Computed values

As measured, LaN (Fm-3m) has a formation enthalpy of -302 kJ/mol (rock salt). With DFT (PBE), we obtain for rock-salt lanthanum nitride a formation energy of -1.28 eV/atom.

With RPBE, we obtain for δ-Er2S3 in P21/m a formation energy of -2.00 eV/atom.